DFT results

Task: estimate the r2SCAN result for K2ZnGeS4 (I-4, tetragonal).
Answer: ε(0) 9.5

Task: estimate the r2SCAN, quasi-harmonic to first order result for wurtzite BeO (P6_3mc, hexagonal).
Answer: direction-averaged linear expansion coefficient αL(300 K) computed with the r2SCAN functional 4.7 ppm/K, average linear thermal expansion coefficient from 300 to 1000 K calculated with r2SCAN 8.1 ppm/K and average Grüneisen parameter at room temperature (r2SCAN) 1.00
Measurements on it find a linear thermal expansion coefficient of 9 10⁻⁶/K (wurtzite, ceramic) and a Grüneisen parameter of 1.27 (bromellite, 298 K).

Q: What does HSE06 give for K4BaBi2 (R3m, rhombohedral)?
A: The calculated E_gap is 0.85 eV.

Task: estimate the optB86b-vdW result for Rb2TlSn3I9 (P4/mmm).
Answer: cell volume per atom 46.3 Å³ per atom

Task: estimate the r2SCAN result for YRh3C (Pm-3m, cubic).
Answer: mass density 9.51 g/cm^3, energy above the convex hull of competing phases 8 meV per atom, cohesion energy 6.16 eV/atom and total density of states (TDOS) at EF 0.09 per eV per atom

Task: estimate the Boltzmann transport in two models of scattering (r2SCAN's bands fitted to HSE06's, with spin-orbit coupling) result for KTaTe2 (P63/mmc) (temperature: 600, bands: hse06, doping: 20).
Answer: dual-sign Seebeck coefficient at 600 K 213 uV/K

Q: What does Boltzmann equation in PBEsol give for 3R-CuRhO2 (temperature: 300)?
A: The average phonon thermal conductivity at room temperature from Boltzmann transport with the PBEsol functional is 62.49 W/m-K, the phonon thermal conductivity κph in the direction where it is lowest, from the Boltzmann equation with the PBEsol functional at room temperature is 59.85 W/m-K, the κL,max/κL,min at room temperature from the PBEsol phonon BTE is 1.07, the mean frequency-normalised phonon broadening at room temperature from Boltzmann transport with the PBEsol functional is 1.0 % and the κC/(κP + κC) at room temperature (PBEsol phonon BTE) is 0.0 %.

Task: estimate the r2SCAN result for langbeinite K2Mg2(SO4)3.
Answer: mass density 2.82 g/cm^3, energy above the convex hull of competing phases -28 meV per atom and cohesion energy 4.65 eV/atom
Measurements on it find a density of 2.8 g/cm³ (langbeinite).